Calculated properties

crystal; case; functional; remark; isotropic component of the phosphorus-31 hyperfine tensor [MHz]; ³¹P anisotropic hyperfine coupling constant b (A∥ = a + 2b) [MHz]
cubic gallium phosphide; pair made of S substituting for P and a Ga vacancy, charge -1, spin 1/2, about Cs symmetry, nucleus: P with 3 Ga at 2.33 to 2.37 Å, with the most spin, mean of 2 alike; DD-PBE0 on HSE06 geometries; the isotropic part lacks core polarization; 421; 104